Calculated properties

crystal & space group & system & theory & density of states within about 0.4 eV of the Fermi level [states/eV per atom] \\
\hline
ZrTaSeTe$_3$ & P3m1, No. 156 & neutral Te vacancy defect (site 2 of 3), 24-atom cell & r2SCAN+D3(BJ) & 0.562 \\